Simulation summary

At the derived from diffusion Monte Carlo on cohesion (with LDA's fixed nodes) and from the RPA on formation and cohesion (on r²SCAN's orbitals) level, zinc-blende BP in F-43m shows a cohesive energy missed by the RPA of 0.21 eV/atom.
At the derived from diffusion Monte Carlo on cohesion (with LDA's fixed nodes) and from the RPA on formation and cohesion (on r²SCAN's orbitals) level, orthorhombic SrCaAl4O8 in Imm2 shows a cohesive energy missed by the RPA of 0.32 eV/atom.